Computed values

NaScZn4N4 (sodium scandium zinc nitride) [P2/m, no. 10], (100)-oriented surface, 5.8 Å thick film by r2SCAN+D3(BJ) => surface energy per unit area 1.06 J/m²
Pt2SSe3 [P3m1, no. 156], point defect v_S^{0}, periodic cell with 24 atoms by optB88-vdW => mean density of states in a window of roughly ±0.4 eV centred on EF 0.311 states/eV per atom
HfZrSnS6 (hafnium zirconium tin sulfide) [P3m1, no. 156], point defect Sn_i^{0}, periodic cell with 36 atoms by PBE+D3(BJ) => largest host-atom relaxation distance 2.807 Å
yttrium monoiodide, free-standing 2D crystal by DFT (PBEsol) => E_vac − EF 4.40 eV